Compound & System & Method & Remark & Result \\
\hline
initially bare α-quartz SiO2(0001), closed by siloxane bridges, after adsorbing 4.9 HBr per nm² & reaction HBr(g) → HBr(surface, split or whole), 1.44 nm² cell & HSE06//r²SCAN+rVV10 & not checked against measurements; a rebuilt layer, which a real surface needn't reach & mean reaction energy (from zero up to this coverage) -0.45 eV; mean reaction energy (from 3.5 per nm² up to this coverage) -0.43 eV \\
amorphous InGaZnO4 & O atom (bonded to 1 Ga and 2 Zn at 1.81 to 1.97 Å), defect-free, quenched sample 8 & r²SCAN with semicore states & such values missed their lab check; a learned potential made the glass & quadrupole coupling C_Q of ¹⁷O 6.32 MHz \\
m-HfO2 & C_O–F_O, charge +2, spin 1/2, on the O site with 3 Hf at a mean 2.08 Å and the O site with 3 Hf at a mean 2.08 Å, about C1 symmetry, nucleus: F with 3 Hf at 2.15 to 2.25 Å, part of the defect, 2.74 Å from the atom with the most spin & HSE & in a test radical the isotropic part was over 25% off the all-electron value & principal ¹⁹F hyperfine value (smallest in size) 51.9 MHz; principal ¹⁹F hyperfine value (middle in size) 52.5 MHz; principal ¹⁹F hyperfine value (largest in size) 103 MHz; core-polarization part of the isotropic ¹⁹F hyperfine coupling -9.41 MHz \\
perovskite SrTiO3 with 1 Y_Ti and 1 Nb_Ti substitutions in 4 formula units & lowest arrangement found, stress-free, space group P1 & r²SCAN+rVV10 & not checked against measurements & share of O in the valence band edge 0.92; share of Y in the valence band edge 0.05; share of Ti in the conduction band edge 0.87; share of O in the conduction band edge 0.10 \\
ZrCp(NMe2)3 adsorbed on Ru(0001), with a full layer of H in fcc hollows & coverage 0.99 per nm², intact & r²SCAN+rVV10 & at best metastable, as a reacted form is lower in r2SCAN+rVV10 & deformation energy of the surface 0.01 eV; deformation energy of the adsorbate 0.17 eV; interaction energy of the deformed adsorbate and surface -1.20 eV; nonlocal dispersion term of the adsorption energy -0.93 eV \\
SiO2 on the polar faces of 4H-SiC & Si atom (bonded to 4 C at 1.84 to 1.87 Å; bonded to the added C; 3.5 Å into the 4H-SiC from the interface at the C face (000-1) of 4H-SiC) at interstitial C (charge +2; 5.3 Å into the 4H-SiC from the interface at the C face (000-1) of 4H-SiC) in a stack & PBEsol ΔSCF on HSE06 geometries & atoms' shifts narrowly missed their lab check; one small model of the interface; the frozen core made Si's shifts 12% too large in test molecules & core-level Si 2p binding-energy shift (relative to the same atom without the defect) 0.92 eV; initial-state part of the Si 2p shift (relative to the same atom without the defect) 1.00 eV; final-state (screening) part of the Si 2p shift (relative to the same atom without the defect) -0.08 eV \\
non-resonant production of the fragment ion pair Au⁻ + C2H4⁺ by electron impact on gaseous Au(C2H4) & - & r²SCAN-D4//ωB97X-D3(BJ) & not checked against measurements & thermochemical threshold energy at 0 K 8.71 eV \\